DFT results

Formula; Space group; System; Theory; Remark; Result; expt.
H4SnNBr3; R3; -; sX-LDA; -; "calculated lowest direct band-gap energy E_dir 1.695 eV; harmonic average of the effective mass of holes over crystal directions 0.201 m_e"; -
Pb3 S2 Se4 Sn3; C2; biaxially strained by -0.5% in the (010) plane; DFT (PBEsol); without LO-TO splitting; top zone-centre optical mode 205 cm⁻¹; -
PbLaKSeTe2; Cmcm; -; DFT (PBEsol); -; "aggregate shear-wave velocity VS 1.059 km/s; Debye temperature from elastic constants 106.9 K"; -
Ti2WPd; Immm; -; SevenNet-l3i5 (machine-learned potential); -; frequency of the highest optical mode at Γ in the computed cell 238.6 cm⁻¹; -
Cd1 K2 S4 Sn1; I-42m; pressure: 4.5 GPa; r²SCAN+D3(BJ)-ATM; -; "average ε∞ 4.956; orientationally averaged refractive index in the long-wavelength limit 2.226; Δn (ne − no) 0.272"; -
ferroelectric LiNbO3; R3c; +1% biaxial strain in the (0001) plane; HSE06+BSE; -; "binding energy Eb of the lowest-energy direct exciton 0.709 eV; energy of the lowest optically active exciton 4.535 eV; real part of the complex refractive index at 589 nm with excitonic effects 2.361"; unstrained LiNbO3 (R3c): refractive index 2.23
Ti3WZn2; P4/mmm; on the lattice of Ti3WAl2; DFT (r2SCAN); -; "average nearest-neighbor distance 2.744 Å; avg. NN distance at the Zn site (14 neighbors) 2.951 Å"; -
Ag4 Ni1; C2/m; -; hybrid DFT (HSE06); -; density of states within about 0.4 eV of the Fermi energy 0.239 states/eV per atom; -